First-principles data

With HSE06, we obtain for a neutral vacant silicon site in La3RhIn3Si2 [P31m] (27-site supercell) an electronic density of states near the Fermi level (within about 0.4 eV) of 0.378 states/eV per atom.
With N12-SX, we obtain for the GaAl4P4As(1 0 0) surface [Imm2] (film 5.8 angstroms in thickness) an EA of 4.92 eV.